First-principles data

## cubic CaVO3 in Pm-3m
PBEsol results
remark: doubtful
formation enthalpy: -2.8 eV/atom

## Ba2Pt3AuSn4 in P-4m2
PET-OMat-S (machine-learned potential) results
formation enthalpy: -0.7 eV/atom

## KLaRu2O6 in P4/mmm
AM05 results
remark: doubtful: it includes the strain energy of another functional's geometry
formation enthalpy: -1.7 eV/atom

## Cu2Ir in Cmcm
MACE-MPA-0 (machine-learned potential) results
formation enthalpy: 0.2 eV/atom